When the elementary step SiI* → I* + Si* on the Si-terminated TaSi$_{2}$(10$\bar{1}$2) slab is calculated with harmonic transition-state theory on RPBE//rev-vdW-DF2 (remark: the surface itself rearranges; the saddle is mainly another motion than the bond's breaking), the log10 of the backward rate constant in s⁻¹ (300 °C, per site at unit coverages) is 7.2. We ran ωB97M-V//ωB97X-D3(BJ) on the gas-phase electron-impact dissociative ionization ZrClBr$_{2}$ + e⁻ → Cl⁺ + ZrBr$_{2}$ + 2e⁻ (remark: not checked against measurements) and found that its thermochemical threshold energy at 0 K is 18.22 eV. We ran r2SCAN+rVV10//rev-vdW-DF2 on CH$_{3}$C(O)NCH$_{2}$* + O* → CH$_{3}$C(O)NCH* + OH* on Co(0001) (remark: the same calculation in rev-vdW-DF2 missed its lab check) and found that its activation barrier from the separately adsorbed reactants is 0.90 eV. We ran r2SCAN on the Al adatom on the Al-terminated (111) surface of CsCl-type RhAl (most stable bulk-truncated termination) (remark: not checked against measurements; this ideal face wouldn't be stable in equilibrium) and found that its Vineyard attempt frequency is 12 THz and its magnitude of the saddle's imaginary frequency is 2.9 THz.